formula, system, functional, remark, result
gas-phase reaction Cu(hfac)(vtms) + HF → CuF(vtms) + Hhfac, "hfac: hexafluoroacetylacetonato, vtms: vinyltrimethylsilane", ωB97M-V//PBE0-D3(BJ), not checked against measurements, reaction enthalpy at 298 K 88.5 kJ mol⁻¹; Gibbs free energy change of the reaction at 298 K and 1 bar 71 kJ mol⁻¹; Gibbs free energy change of the reaction at 500 K and 1 bar 58 kJ mol⁻¹; Gibbs free energy change of the reaction at 700 K and 1 bar 46 kJ mol⁻¹
the gas-phase reaction GeEt4 + NH3 → GeEt3(NH2) + C2H6, -, CCSD(T)//PBE0-D3(BJ), not checked against measurements, reaction enthalpy at 298 K -22.7 kJ mol⁻¹